DFT results

Within optB88-vdW, a (100)-oriented surface of tetragonal V-W-Ru compound VWRu (P4/nmm, #129) (film 6.1 angstroms in thickness) is found to have a work function of 3.8 eV.
Substitutional cadmium on the palladium site (Cd_Pd) in rhombohedral Co-Pd-Ni compound Co3PdNi3 (R3, #146) (on 1 of 4 sublattice sites) was studied in r2SCAN meta-GGA, where its lattice parameter a equals 6.679 Å, its lattice constant c equals 6.207 Å, its mean dopant-site bond length (CN = 12) equals 2.601 Å and its ΔV_atom/V_atom equals 1.067 %.
Within HSE03, Hg substituting for Ga in Ti2GaN (P63/mmc) (1 in 8) is found to have a density of states within about 0.4 eV of the Fermi energy of 0.349 states/eV per atom.
tetragonal yttrium hafnium germanide (YHfGe) (P4/nmm, #129) was studied in HSE06 hybrid DFT, where its density of states within about 0.4 eV of the Fermi energy equals 0.562 states/eV per atom.
Within r2SCAN meta-GGA, a sheet of Co2AsTe2 is found to have a density of states within about 0.4 eV of the Fermi energy of 0.457 states/eV per atom.
Within DFT (PBEsol), substitutional antimony on the zinc site (Sb_Zn) in stannite Cu2ZnGeSe4 (on 1 of 4 sublattice sites) (remark: doubtful: it includes the strain energy of another functional's geometry) is found to have a ΔE_sub of 2.0 eV.
monoclinic ordered Sr0.5Ca0.5CrO4 (C2/m, #12) was studied in HSE06 hybrid DFT, where its ΔH_f equals -2.2 eV per atom.
Within r2SCAN+rVV10, the (110) surface of RuRhZnSn (F-43m) (6.5 Å film) is found to have a density of states within about 0.2 eV of the Fermi energy of 0.604 states/eV per atom.
Within DFT (PBEsol), TiMnCoGe (F-43m) is found to have a longitudinal sound velocity v_l (polycrystalline) of 6.775 km s⁻¹, a transverse acoustic velocity v_T in polycrystalline form of 3.803 km s⁻¹ and a Debye temperature from elastic constants of 551.6 K.
Within PET-OMat-S (machine-learned potential), a (100)-oriented surface of tetragonal Mg-La-Cu-Al compound MgLaCu2Al (I-4m2, #119) (film 6.2 angstroms in thickness) is found to have an E_surf of 1.0 J/m².
Within BEEF-vdW, monoclinic barium palladium nitride (Ba6PdN) (C2/m, #12) (remark: doubtful: it includes the strain energy of another functional's geometry) is found to have a ΔH_f of -0.3 eV per atom.
Within DFT (PBEsol), Sn-site Re in L12 Pt3Sn (substituted fraction x = 1/8) (remark: doubtful) is found to have a total magnetic moment per cell of 1.925 Bohr magnetons.